Calculated properties

Calculations on the (0001) surface of akimotoite (MgSiO3) in R-3 with r2SCAN meta-GGA yield a surface energy of 1.22 J/m2.

With r2SCAN+rVV10, we obtain for the (1 1 2) Mo3Sb5Te2 surface in I4/mmm a surface energy of 1.28 J/m2.

Calculations on the (3 2 1) Ta3Cu surface in Pm-3n with r2SCAN meta-GGA yield a surface energy of 2.51 J/m2.

With r2SCAN+rVV10, we obtain for the (0 0 1) LiGe2Br5 surface in C2/m a surface energy of 0.19 J/m2.